Simulation summary

DFT-PBEsol gives hexagonal Y3FeAl3Sn2 (P-62m) a lowest optical phonon at the zone centre (negative if imaginary) of 109.2 cm⁻¹.

DFT-PBEsol gives orthorhombic Sc6PtCu5 (Cmmm) a lowest optical phonon at the zone centre (negative if imaginary) of 44.30 cm⁻¹.

DFT-PBEsol gives monoclinic YZr5N6 (C2/m) a lowest optical phonon at the zone centre (negative if imaginary) of 148.3 cm⁻¹.

PET-MAD-S 1.6 (machine-learned potential) gives tetragonal Zr2AuZn (P4/mmm) a lowest optical phonon at the zone centre (negative if imaginary) of 87.63 cm⁻¹.

PET-OMat-S (machine-learned potential) gives monoclinic Nb2NiGe2 (C2/m) a lowest optical phonon at the zone centre (negative if imaginary) of 98.74 cm⁻¹.

MACE-MPA-0 (machine-learned potential) predicts that trigonal BaRuPtO6 (P312) has a lowest optical phonon at the zone centre (negative if imaginary) of 72.58 cm⁻¹.

DFT-PBEsol gives triclinic Au2GeBi2 (P-1) a lowest optical phonon at the zone centre (negative if imaginary) of 23.18 cm⁻¹.

PET-OMat-S (machine-learned potential) gives cubic CaPdBi (F-43m) a lowest optical phonon at the zone centre (negative if imaginary) of 95.24 cm⁻¹.

DFT-PBEsol gives cubic LiTiFePt (F-43m) a lowest optical phonon at the zone centre (negative if imaginary) of 165.1 cm⁻¹.

MACE-MPA-0 (machine-learned potential) gives tetragonal MgIr2O6 (P4_2/mnm) a lowest optical phonon at the zone centre (negative if imaginary) of 81.29 cm⁻¹.

MACE-MPA-0 (machine-learned potential) predicts that orthorhombic Ti2CrCN2 (Immm) has a lowest optical phonon at the zone centre (negative if imaginary) of 161.8 cm⁻¹.

MEAM (force field) predicts that rhombohedral Co4Cu (R-3m) has a lowest optical phonon at the zone centre (negative if imaginary) of 82.27 cm⁻¹.

DFT-PBEsol predicts that tetragonal TiPtAu (I4mm) has a lowest optical phonon at the zone centre (negative if imaginary) of 113.0 cm⁻¹.

SevenNet-0 (machine-learned potential) predicts that monoclinic InGa2AlO6 (C2/c) has a lowest optical phonon at the zone centre (negative if imaginary) of 75.04 cm⁻¹.

DFT-PBEsol gives rhombohedral La2PtAl6Si4 (R-3m) a lowest optical phonon at the zone centre (negative if imaginary) of 53.53 cm⁻¹.

DFT-PBEsol predicts that Ti4NiAl7 (Immm) has a lowest optical phonon at the zone centre (negative if imaginary) of 115.1 cm⁻¹.

PET-OMat-S (machine-learned potential) gives monoclinic Pb3Zn2S2Te3 (Cm) a lowest optical phonon at the zone centre (negative if imaginary) of 25.52 cm⁻¹.

DFT-PBEsol gives orthorhombic SrCaMgP2 (Cmc2_1) a lowest optical phonon at the zone centre (negative if imaginary) of 89.40 cm⁻¹.

PET-OMAD-S (machine-learned potential) predicts that orthorhombic Hf2TaGe6 (C222) has a lowest optical phonon at the zone centre (negative if imaginary) of 76.41 cm⁻¹.

PET-OMat-S (machine-learned potential) predicts that tetragonal NbIr4Al5 (P4/mmm) has a lowest optical phonon at the zone centre (negative if imaginary) of 58.62 cm⁻¹.

vdW-DF-cx predicts that tetragonal YNi2SiP (I4mm) has a lowest optical phonon at the zone centre (negative if imaginary) of 167.5 cm⁻¹.

DFT-PBEsol predicts that tetragonal VPd5Au2 (I4/mmm) has a lowest optical phonon at the zone centre (negative if imaginary) of 85.56 cm⁻¹.

EAM (force field) predicts that tetragonal Ta8Ag (I4/mmm) has a lowest optical phonon at the zone centre (negative if imaginary) of 64.96 cm⁻¹.

EAM (force field) predicts that tetragonal Ta5Mo4Ni (P4/mmm) has a lowest optical phonon at the zone centre (negative if imaginary) of 50.54 cm⁻¹.